First-principles data

amorphous SiO2 capacitor with TiN(001) electrodes and 1.7 excess O atoms per nm², O atom (bonded to 2 Si at 1.62 to 1.64 Å with an angle of 142°; 3.5 Å into the amorphous SiO2 from the electrode's outer plane) in a stack by LAK ΔSCF on r2SCAN geometries (remark: atoms' shifts narrowly missed their lab check; one small model of the interface; the oxide's binding energies are probably too high) -> BE(O 1s) from the Fermi level after calibration against a single measured line 532.93 eV
non-crystalline In–Ga–Zn oxide with [In]:[Ga]:[Zn] = 2:1:2, O atom (neighbours Zn at 1.92 Å (which has 4 O), Zn at 2.01 Å (5 O), In at 2.06 Å (4 O), Zn at 2.07 Å (5 O)), non-defective cell, melt-quench realization 1, spectrum broadened by 1 eV, photon energies calibrated using the experimental ZnO peak by r2SCAN with half a core hole (remark: such values missed their lab check; a learned potential made the glass) -> oxygen K-edge XAS onset (0.25 Mb cross-section threshold) 531.68 eV, E_centroid (O K-edge XAS, 528–548 eV) 538.89 eV, position of the 1st of 3 absorption peaks at the O K edge 537.3 eV, O K-edge NEXAFS peak energy (2nd peak out of 3) 543.8 eV, E_peak (O K-edge absorption, peak 3 of 3) 546.4 eV
bare Mo(110) surface, reaction MoCl5 → MoCl4* + Cl* at a full inhibitor layer of ethanethiol (bound by EtSH → C2H5S* + ½ H2; 5.9 per nm²), 1.54 nm² supercell, gas pressure 10 Pa by transition-state theory on rev-vdW-DF2//r2SCAN+rVV10 (remark: not checked against measurements; each molecule is taken to wait as the bound ion; from a constrained structure, not a true saddle; the adsorbed precursor is ionized, so this holds only at about one per cell; the inhibitors move aside, over an unknown barrier; the top may be a constrained point on the way into the layer; with estimated vibrations) -> log10[k(400 °C)/s⁻¹] for the adsorbed precursor state reacting 0.4
Mn substituting for Sc at the Σ5 (310)[001] symmetric tilt grain boundary in L12 Al3Sc, 0.95 solute atoms per nm² by DFT (PBEsol) -> magnetic moment of the Mn impurity 2.90 μ_B
wurtzite Al0.67Sc0.33N with Zn on 8.33% of the cation sites and Ti on 8.33% of the cation sites, stress-free, one quasi-random Al24Sc16Ti4Zn4N48 cell, single domain by r2SCAN+rVV10 (remark: not checked against measurements) -> piezoelectric modulus e31 -0.71 C m⁻², piezoelectric modulus e15 -0.20 C m⁻², effective thin-film piezoelectric coefficient e31,f -3.19 C m⁻²
amorphous InGaZnO4, Ga atom (bonded to 4 O; 3.99 Å from the defect) (the higher in coupling of 2 such) at an O vacancy (charge 0; the missing O was bonded to 1 In, 1 Ga and 2 Zn; nearest metals Ga at 1.8 Å, In at 2.3 Å, Zn at 2.5 Å, Zn at 2.5 Å and Zn at 3.2 Å) by HSE06 on r2SCAN geometries (remark: such values missed their lab check; a learned potential made the glass) -> ⁷¹Ga NMR quadrupolar coupling parameter C_Q 19.2 MHz
hydrogen-passivated (2×1) reconstruction of the silicon (001) surface, outside the reaction site, reaction NH3(g) → NH2* + H* (dissociative adsorption) at neighbouring atoms of two dimers in one row (bare Si and bare Si), in-plane supercell area 2.36 nm² by rev-vdW-DF2//r2SCAN+rVV10 (remark: r2SCAN+rVV10 missed its lab check on barriers) -> ΔE‡ (from the adsorbed state) 0.39 eV, TS energy vs. separated reactants -1.02 eV, reverse barrier 1.44 eV
RhH(PF3)3 adsorption on Si-terminated MnP-type RhSi(011), axes ordered b < a < c by optB88-vdW//rev-vdW-DF2 (remark: the same calculation in rev-vdW-DF2 missed its lab check) -> E_f (vs. Rh(s), HF(g), PH3(g), H2(g)) -8.30 eV
P grain-boundary diffusion in fcc Cu along the Σ5 (210)[001] symmetric tilt boundary by r2SCAN meta-GGA (remark: this method missed its lab check) -> migration energy of the substitutional phosphorus–copper vacancy complex along [001] 0.82 eV, migration energy of the substitutional phosphorus–copper vacancy complex along [1-20] 1.09 eV, Em(P_i) along [001], interstitial or interstitialcy 0.73 eV, Em(P_i) along [1-20], interstitial or interstitialcy 1.19 eV
gaseous MnH(CO)5, name: pentacarbonylhydridomanganese by ωB97X-D3(BJ) -> ∠(C–Mn–H)_max 180 °
trivalent silicon defect bonded to three oxygen atoms near the SiO2/Si(001) interface in model 2, 2.6 Å into the amorphous SiO2 from interface 1, total charge 0, reaction: Si-H → bare Si + H on a nearby anion by HISS (remark: one path at one site in one model; the products have a lower arrangement; the same calculation in HSE06 missed its lab check) -> reverse barrier 0.97 eV, energy change of the reaction (products minus reactants) 2.96 eV
3C-carborundum [F-43m], Y-on-Si substitution, N_defect = 1e20 cm^-3, charge state -1, free-carrier scattering omitted by PBEsol (partly with r2SCAN force constants) + T-matrix and Boltzmann transport (remark: the same calculation in r2SCAN missed its lab check on dopants that give free carriers; the defect's scattering is probably a little low; may not be converged in the phonon mesh; from a small supercell, whose images affect the defect strongly) -> lattice thermal conductivity at 300 K with a boundary scattering length of 20 nm 29.6 W/m-K, lattice thermal conductivity at 300 K with a boundary scattering length of 100 nm 63.5 W/m-K, lattice thermal conductivity at 300 K with a boundary scattering length of 1000 nm 98.1 W/m-K
the reaction SiClI* → SiCl* + I* on Si-terminated tetragonal MoSi2(112) by optB88-vdW//rev-vdW-DF2 (remark: the same calculation in rev-vdW-DF2 missed its lab check) -> transition-state energy relative to the adsorbed reactant 0.09 eV
tungsten silicide [I4/mmm], interstitial Ti atom by PBEsol on r2SCAN geometries (remark: not checked against measurements; may not be converged with the cell's size) -> impurity formation energy of Ti with μ_Ti = E_bulk(Ti) 6.58 eV
(210) twin plane in monoclinic HfO2 by DFT (PBEsol) (remark: not checked against measurements; a lower structure may exist) -> work of separation (W_sep) 2.12 J m-2
CH3C(CH2)OH* → CH3C(CH)OH* + H* on the Si-terminated CoSi2(111) surface by harmonic transition-state theory on rev-vdW-DF2 (remark: this method missed its lab check on barriers) -> log10 of the rate constant of the forward reaction in s⁻¹ at 200 °C 8.4, log10 of the rate constant of the forward reaction in s⁻¹ at 300 °C 9.1, log10 of the rate constant of the forward reaction in s⁻¹ at 400 °C 9.6, lg(k_rev/s⁻¹) at 300 °C, site-normalised, unit coverages 6.9, log10 of the reactive sticking probability at 300 °C -0.8